perovskite GaLuO₃ (100), d_slab = 5.5 Å | r2SCAN+D4 | valence band maximum below the vacuum level: 6.07 eV